| Formula | Space group | Method | Remark | Result |
|---|---|---|---|---|
| Ti3Si4C7 | R3m | PBEsol | doubtful | static permittivity 19.3 |
| V4CN | C2/m | r²SCAN | - | volume 10.6 Å³ per atom |